Crystal, Space group, System, Functional, Remark, Result
β-Si3N4, -, "interstitial Ti, spin state with total moment 2 μB for defect charge 0 and 1 μB for defect charge -1, metastable form of the defect at charge 0", HISS, one charge is never the lowest (negative U); such values missed their lab check, emission width at 0 K (hole capture at charge -1) 0.51 eV
monoclinic HfO2, -, "interstitial Co, spin state with total moment 2 μB for defect charge +1 and 1 μB for defect charge 0, metastable form of the defect at charge +1", DFT-HSE06, the host also self-traps holes; such values missed their lab check, emission width at 0 K (hole capture at charge 0) 0.47 eV
4H-SiC, P63mc, "Mn on Si's site, on the hexagonal site of Si, net spin 4 μB at charge -1 and 5 μB at charge -2", DFT-r2SCAN, such values missed their lab check, emission width at 0 K (hole capture at charge -2) 0.36 eV
diamond cubic Si, Fd-3m, "Au-C pair (Au_Si–C_Si), net magnetization 1 μB (q = 0), 2 μB (q = -1)", DFT-HSE06, the spin is unsure; such values missed their lab check, emission width at 0 K (electron capture at charge 0) 0.12 eV; emission width at 0 K (hole capture at charge -1) 0.11 eV